compound & space group & functional & result \\
\hline
DyPd2Si2 & I4/mmm & r²SCAN & width of hyperbolic range 0.00 eV \\
tetragonal SnPt$_{15}$Mn$_4$ & No. 123 & r2SCAN+SOC & magnetic anisotropy constant 0.98 MJ/m³; magnetic anisotropy energy 0.47 meV per magnetic atom; magnetic anisotropy field 3.4 T; magnetic hardness parameter 1.54; bound on the energy product 104 kJ/m³ \\